Computed values

Within WC, Ga₂LaSi₂ (space group P3̄m1, #164) (remark: without LO-TO splitting) is found to have an ω_max(Γ) of 316 cm^-1.

Within DFT-r2SCAN, CuSnGeO5 (space group C2/c) is found to have a maximum local spin moment of 0.658 Bohr magnetons.